DFT results

r2SCAN run on HfPt8Cu2 [#12] finished: formation energy = -0.46 eV/atom
r2SCAN run on Hf5ZrRu4 [#123] finished: electrons per atom (filled shells, Hf 5d) = 2.9, band centre from the Fermi level (filled shells, Hf 5d) = -2.65 eV, electrons per atom (filled shells, Zr 4d) = 3.2, band centre from the Fermi level (filled shells, Zr 4d) = -1.21 eV, electrons per atom (filled shells, Ru 4d) = 7.4, band centre from the Fermi level (filled shells, Ru 4d) = -2.80 eV
r2SCAN run on KN3O4 [#14] finished: bulk over shear modulus = 2.15, longitudinal sound speed = 3.67 km/s, transverse sound speed = 1.97 km/s, mean sound speed = 2.20 km/s, Debye temperature = 275 K, minimum lattice thermal conductivity = 0.75 W/(m K)
r2SCAN run on Y2Ni2Ga [#15] finished: interband ε2 (0.5 eV) = 76, interband ε2 (0.75 eV) = 52, interband ε2 (1 eV) = 40, interband ε2 (1.25 eV) = 31, interband ε2 (1.5 eV) = 26, interband ε2 (2 eV) = 18